Calculated properties

LaNiCuGa [R3m], +1.5% uniaxial strain along [1-100] / r²SCAN / wavenumber of the lowest-lying optical phonon at the Brillouin zone centre (negative if imaginary) 80.94 cm⁻¹